Simulation summary

formula & space group & system & theory & remark & result \\
\hline
Ti8NiCu3 intermetallic & P4/mmm, No. 123 & - & r2SCAN+rVV10 & - & near-Fermi-level density of states (DOS, window half-width ≈ 0.4 eV) 0.671 states/eV per atom \\
Au3Ag2Zn & Cmmm & -1.5% uniaxial strain along [100] & optPBE-vdW & - & near-Fermi-level density of states (DOS, window half-width ≈ 0.4 eV) 0.276 states/eV per atom \\
TiMo2Co intermetallic & Imm2, No. 44 & FM configuration & LDA & - & near-Fermi-level density of states (DOS, window half-width ≈ 0.4 eV) 1.094 states/eV per atom; spin polarisation of the electronic states near the Fermi level -6.59 %; largest single-site spin moment (m_max) 0.848 μ_B \\
Ta2Nb2MoP5 (tantalum niobium molybdenum phosphide) & P-6m2, No. 187 & uniaxial strain ε = -1.5% along [11-20] & r²SCAN & - & near-Fermi-level density of states (DOS, window half-width ≈ 0.4 eV) 0.285 states/eV per atom; E_strained − E_unstrained 2.807 meV per atom; uniaxial stress σ (positive in tension) -3.810 GPa \\
In6C3N2 & R-3m, No. 166 & - & optB86b-vdW & - & near-Fermi-level density of states (DOS, window half-width ≈ 0.4 eV) 0.114 states/eV per atom \\
Y2Zr2BiSb (yttrium zirconium bismuth antimonide) & Cmmm, No. 65 & - & optB88-vdW & - & near-Fermi-level density of states (DOS, window half-width ≈ 0.4 eV) 0.952 states/eV per atom \\
Cu2SnSb & Pmc21 & on the lattice of Au2SnSb & LDA & doubtful & near-Fermi-level density of states (DOS, window half-width ≈ 0.4 eV) 0.459 states/eV per atom \\
TiMoGe (titanium molybdenum germanide) & Pnma, No. 62 & under an applied pressure of 7.5 GPa & LDA & - & near-Fermi-level density of states (DOS, window half-width ≈ 0.4 eV) 0.546 states/eV per atom \\